Computed values

r2SCAN predicts that tetragonal Nd1 P2 Ru2 in I4/mmm, no. 139 has a bare intraband plasma frequency ħω_p of 4.73 eV, a lowest principal unscreened plasma frequency of 3.99 eV, a lowest bulk plasmon energy of 19.47 eV, a fraction of incident sunlight absorbed by an opaque specimen of 49 %, a fraction of daylight transmitted by a 10-nm-thick film of 32 % and a spectral extent of optical hyperbolicity of 0.00 eV. r2SCAN gives orthorhombic B1 Ir2 Mg2 in Cmmm, no. 65 a bare intraband plasma frequency ħω_p of 4.75 eV, a lowest principal unscreened plasma frequency of 3.65 eV, a lowest bulk plasmon energy of 1.61 eV, a width of the transparency window above the plasmon of 0.00 eV, a fraction of incident sunlight absorbed by an opaque specimen of 49 % and a fraction of daylight transmitted by a 10-nm-thick film of 34 %. r2SCAN gives tetragonal Hf1 N1 Ti1 Zr2 in P4/mmm, no. 123 a bare intraband plasma frequency ħω_p of 4.32 eV, a lowest principal unscreened plasma frequency of 3.78 eV, a lowest bulk plasmon energy of 8.75 eV, a fraction of incident sunlight absorbed by an opaque specimen of 42 %, a fraction of daylight transmitted by a 10-nm-thick film of 23 % and a spectral extent of optical hyperbolicity of 0.00 eV. r2SCAN predicts that cubic Ag1 Al1 Sc2 in Fm3̄m, no. 225 has a bare intraband plasma frequency ħω_p of 3.42 eV, a lowest bulk plasmon energy of 12.62 eV, a quasi-static Q_LSPR (−ε_1/ε_2) at 633 nm of 0.01, a fraction of incident sunlight absorbed by an opaque specimen of 49 %, a fraction of daylight transmitted by a 10-nm-thick film of 32 % and a mean imaginary dielectric constant ε₂ due to interband transitions at wavelengths of 800 to 2500 nm of 20. r2SCAN gives full-Heusler Ni₂ZrSn a bare intraband plasma frequency ħω_p of 3.99 eV, a lowest bulk plasmon energy of 16.10 eV, a fraction of incident sunlight absorbed by an opaque specimen of 52 %, a fraction of daylight transmitted by a 10-nm-thick film of 26 % and a mean imaginary dielectric constant ε₂ due to interband transitions at wavelengths of 800 to 2500 nm of 20. r2SCAN predicts that monoclinic Ni2 Y2 Zr3 in C2/m, no. 12 has a bare intraband plasma frequency ħω_p of 2.89 eV, a lowest principal unscreened plasma frequency of 2.20 eV, a lowest bulk plasmon energy of 13.90 eV, a quasi-static Q_LSPR (−ε_1/ε_2) at 633 nm of 0.05, a fraction of incident sunlight absorbed by an opaque specimen of 41 % and a fraction of daylight transmitted by a 10-nm-thick film of 23 %. r2SCAN predicts that tetragonal In1 La2 Mg1 in P4/mmm, no. 123 has a bare intraband plasma frequency ħω_p of 2.84 eV, a lowest principal unscreened plasma frequency of 2.72 eV, a lowest bulk plasmon energy of 11.16 eV, a quasi-static Q_LSPR (−ε_1/ε_2) at 633 nm of 0.14, a fraction of incident sunlight absorbed by an opaque specimen of 42 % and a fraction of daylight transmitted by a 10-nm-thick film of 22 %. r²SCAN+rVV10 gives cubic Cu3 Te4 Zr1 in P4̄3m, no. 215 a bare intraband plasma frequency ħω_p of 2.43 eV, a lowest bulk plasmon energy of 15.67 eV, a fraction of incident sunlight absorbed by an opaque specimen of 70 %, a fraction of daylight transmitted by a 10-nm-thick film of 58 % and a mean imaginary dielectric constant ε₂ due to interband transitions at wavelengths of 800 to 2500 nm of 4.2. r2SCAN gives Y3InO in P4/nmm a bare intraband plasma frequency ħω_p of 1.88 eV, a lowest principal unscreened plasma frequency of 1.72 eV, a lowest bulk plasmon energy of 8.64 eV, a quasi-static Q_LSPR (−ε_1/ε_2) at 633 nm of 0.15, a fraction of incident sunlight absorbed by an opaque specimen of 47 % and a fraction of daylight transmitted by a 10-nm-thick film of 31 %. r²SCAN+rVV10 gives monoclinic Bi4 In5 Sn2 in P2/m, no. 10 a bare intraband plasma frequency ħω_p of 5.03 eV, a lowest principal unscreened plasma frequency of 3.52 eV, a lowest bulk plasmon energy of 12.14 eV, a quasi-static Q_LSPR (−ε_1/ε_2) at 633 nm of 0.76, a fraction of incident sunlight absorbed by an opaque specimen of 25 % and a fraction of daylight transmitted by a 10-nm-thick film of 15 %. r2SCAN predicts that YAg4Au in F-43m has a bare intraband plasma frequency ħω_p of 3.85 eV, a lowest bulk plasmon energy of 9.23 eV, a quasi-static Q_LSPR (−ε_1/ε_2) at 633 nm of 0.26, a fraction of incident sunlight absorbed by an opaque specimen of 36 %, a fraction of daylight transmitted by a 10-nm-thick film of 28 % and a mean imaginary dielectric constant ε₂ due to interband transitions at wavelengths of 800 to 2500 nm of 42. r2SCAN gives tetragonal Au1 Ca1 Ge2 Zn1 in I4̄m2, no. 119 a bare intraband plasma frequency ħω_p of 4.93 eV, a lowest principal unscreened plasma frequency of 4.51 eV, a lowest bulk plasmon energy of 14.39 eV, a fraction of incident sunlight absorbed by an opaque specimen of 47 %, a fraction of daylight transmitted by a 10-nm-thick film of 31 % and a spectral extent of optical hyperbolicity of 0.00 eV. r2SCAN gives cubic Ni1 Pd1 Sc2 in Fm3̄m, no. 225 a bare intraband plasma frequency ħω_p of 6.53 eV, a lowest bulk plasmon energy of 11.54 eV, a quasi-static Q_LSPR (−ε_1/ε_2) at 633 nm of 0.37, a fraction of incident sunlight absorbed by an opaque specimen of 39 %, a fraction of daylight transmitted by a 10-nm-thick film of 49 % and a mean imaginary dielectric constant ε₂ due to interband transitions at wavelengths of 800 to 2500 nm of 9.7. r2SCAN predicts that tetragonal Ir1 Nb2 Ti2 in I4/mmm, no. 139 has a bare intraband plasma frequency ħω_p of 5.18 eV, a lowest principal unscreened plasma frequency of 2.85 eV, a lowest bulk plasmon energy of 11.20 eV, a quasi-static Q_LSPR (−ε_1/ε_2) at 633 nm of 0.37, a fraction of incident sunlight absorbed by an opaque specimen of 34 % and a fraction of daylight transmitted by a 10-nm-thick film of 18 %. r2SCAN gives monoclinic As1 P1 Sc4 Se2 in P2/m, no. 10 a bare intraband plasma frequency ħω_p of 4.27 eV, a lowest principal unscreened plasma frequency of 3.59 eV, a lowest bulk plasmon energy of 1.46 eV, a width of the transparency window above the plasmon of 0.00 eV, a fraction of incident sunlight absorbed by an opaque specimen of 60 % and a fraction of daylight transmitted by a 10-nm-thick film of 53 %. r2SCAN predicts that monoclinic Ag8 Sn1 Zn2 in C2/m, no. 12 has a bare intraband plasma frequency ħω_p of 6.24 eV, a lowest principal unscreened plasma frequency of 6.15 eV, a quasi-static Q_LSPR (−ε_1/ε_2) at 633 nm of 0.77, a fraction of incident sunlight absorbed by an opaque specimen of 26 %, a fraction of daylight transmitted by a 10-nm-thick film of 23 % and a spectral extent of optical hyperbolicity of 0.00 eV. r2SCAN gives monoclinic Mg1 Pd1 Sn2 in P2₁/m, no. 11 a bare intraband plasma frequency ħω_p of 5.36 eV, a lowest principal unscreened plasma frequency of 4.38 eV, a lowest bulk plasmon energy of 13.47 eV, a quasi-static Q_LSPR (−ε_1/ε_2) at 633 nm of 0.35, a fraction of incident sunlight absorbed by an opaque specimen of 33 % and a fraction of daylight transmitted by a 10-nm-thick film of 19 %. r2SCAN gives antiperovskite Mn₃NiN in Pm3̄m, no. 221 a bare intraband plasma frequency ħω_p of 3.03 eV, a lowest bulk plasmon energy of 12.41 eV, a fraction of incident sunlight absorbed by an opaque specimen of 47 %, a fraction of daylight transmitted by a 10-nm-thick film of 24 % and a mean imaginary dielectric constant ε₂ due to interband transitions at wavelengths of 800 to 2500 nm of 28. r2SCAN gives tetragonal Au4 Mg5 Zn4 in I4/m, no. 87 a bare intraband plasma frequency ħω_p of 5.71 eV, a lowest principal unscreened plasma frequency of 5.16 eV, a lowest bulk plasmon energy of 9.14 eV, a quasi-static Q_LSPR (−ε_1/ε_2) at 633 nm of 1.2, a fraction of incident sunlight absorbed by an opaque specimen of 19 % and a fraction of daylight transmitted by a 10-nm-thick film of 20 %. r2SCAN predicts that orthorhombic Hf1 Sc3 Zr2 in Pmmn, no. 59 has a bare intraband plasma frequency ħω_p of 2.94 eV, a lowest principal unscreened plasma frequency of 2.49 eV, a lowest bulk plasmon energy of 14.77 eV, a quasi-static Q_LSPR (−ε_1/ε_2) at 633 nm of 0.38, a fraction of incident sunlight absorbed by an opaque specimen of 39 % and a fraction of daylight transmitted by a 10-nm-thick film of 32 %. r2SCAN gives Zr2Bi in I4/mmm a bare intraband plasma frequency ħω_p of 3.62 eV, a lowest principal unscreened plasma frequency of 2.45 eV, a lowest bulk plasmon energy of 16.91 eV, a quasi-static Q_LSPR (−ε_1/ε_2) at 633 nm of 0.07, a fraction of incident sunlight absorbed by an opaque specimen of 47 % and a fraction of daylight transmitted by a 10-nm-thick film of 33 %. r2SCAN gives tetragonal Cu1 Rh3 Sn4 Sr2 in P4̄m2, no. 115 a bare intraband plasma frequency ħω_p of 4.26 eV, a lowest principal unscreened plasma frequency of 2.72 eV, a lowest bulk plasmon energy of 11.85 eV, a quasi-static Q_LSPR (−ε_1/ε_2) at 633 nm of 0.56, a fraction of incident sunlight absorbed by an opaque specimen of 36 % and a fraction of daylight transmitted by a 10-nm-thick film of 42 %. r2SCAN predicts that tetragonal Al1 Cu1 Sc2 in P4/mmm, no. 123 has a bare intraband plasma frequency ħω_p of 4.10 eV, a lowest bulk plasmon energy of 13.80 eV, a quasi-static Q_LSPR (−ε_1/ε_2) at 633 nm of 0.05, a fraction of incident sunlight absorbed by an opaque specimen of 46 %, a fraction of daylight transmitted by a 10-nm-thick film of 27 % and a spectral extent of optical hyperbolicity of 0.00 eV. r2SCAN predicts that orthorhombic Ga1 Pt2 Sn1 in Pnma, no. 62 has a bare intraband plasma frequency ħω_p of 5.60 eV, a lowest principal unscreened plasma frequency of 5.13 eV, a lowest bulk plasmon energy of 15.71 eV, a quasi-static Q_LSPR (−ε_1/ε_2) at 633 nm of 0.43, a fraction of incident sunlight absorbed by an opaque specimen of 36 % and a fraction of daylight transmitted by a 10-nm-thick film of 32 %. r2SCAN gives monoclinic Au2 Sn7 Sr3 in P2/m, no. 10 a bare intraband plasma frequency ħω_p of 3.52 eV, a lowest principal unscreened plasma frequency of 2.15 eV, a lowest bulk plasmon energy of 12.02 eV, a quasi-static Q_LSPR (−ε_1/ε_2) at 633 nm of 0.42, a fraction of incident sunlight absorbed by an opaque specimen of 35 % and a fraction of daylight transmitted by a 10-nm-thick film of 26 %. r2SCAN gives Nb4Pd4Pt3 in C2/m a bare intraband plasma frequency ħω_p of 4.80 eV, a lowest principal unscreened plasma frequency of 2.20 eV, a lowest bulk plasmon energy of 11.56 eV, a quasi-static Q_LSPR (−ε_1/ε_2) at 633 nm of 0.04, a fraction of incident sunlight absorbed by an opaque specimen of 38 % and a fraction of daylight transmitted by a 10-nm-thick film of 20 %. r²SCAN+rVV10 predicts that cubic antiperovskite Ba₃SnN has a bare intraband plasma frequency ħω_p of 2.90 eV, a lowest bulk plasmon energy of 1.13 eV, a width of the transparency window above the plasmon of 0.00 eV, a fraction of incident sunlight absorbed by an opaque specimen of 65 %, a fraction of daylight transmitted by a 10-nm-thick film of 50 % and a mean imaginary dielectric constant ε₂ due to interband transitions at wavelengths of 800 to 2500 nm of 3.5. r2SCAN predicts that monoclinic Ba1 Ga2 La2 Ni4 in C2/m, no. 12 has a bare intraband plasma frequency ħω_p of 2.93 eV, a lowest principal unscreened plasma frequency of 2.22 eV, a lowest bulk plasmon energy of 11.68 eV, a quasi-static Q_LSPR (−ε_1/ε_2) at 633 nm of 0.05, a fraction of incident sunlight absorbed by an opaque specimen of 43 % and a fraction of daylight transmitted by a 10-nm-thick film of 26 %. r2SCAN gives tetragonal Al2 Pd9 Sr1 in I4₁/amd, no. 141 a bare intraband plasma frequency ħω_p of 4.17 eV, a lowest principal unscreened plasma frequency of 3.86 eV, a quasi-static Q_LSPR (−ε_1/ε_2) at 633 nm of 0.08, a fraction of incident sunlight absorbed by an opaque specimen of 40 %, a fraction of daylight transmitted by a 10-nm-thick film of 25 % and a spectral extent of optical hyperbolicity of 0.00 eV. r2SCAN predicts that tetragonal Co4 Ge1 Mn3 in I4/mmm, no. 139 has a bare intraband plasma frequency ħω_p of 2.98 eV, a lowest principal unscreened plasma frequency of 2.92 eV, a fraction of incident sunlight absorbed by an opaque specimen of 47 %, a fraction of daylight transmitted by a 10-nm-thick film of 19 % and a mean imaginary dielectric constant ε₂ due to interband transitions at wavelengths of 800 to 2500 nm of 30. r2SCAN predicts that Mg2TiFeRh4 in P4/mmm has a bare intraband plasma frequency ħω_p of 3.44 eV, a lowest principal unscreened plasma frequency of 3.23 eV, a lowest bulk plasmon energy of 16.20 eV, a fraction of incident sunlight absorbed by an opaque specimen of 42 %, a fraction of daylight transmitted by a 10-nm-thick film of 16 % and a spectral extent of optical hyperbolicity of 0.00 eV. r²SCAN+rVV10 predicts that monoclinic La1 Sb3 in C2/m, no. 12 has a bare intraband plasma frequency ħω_p of 4.11 eV, a lowest principal unscreened plasma frequency of 1.81 eV, a lowest bulk plasmon energy of 14.37 eV, a fraction of incident sunlight absorbed by an opaque specimen of 43 %, a fraction of daylight transmitted by a 10-nm-thick film of 19 % and a spectral extent of optical hyperbolicity of 0.00 eV.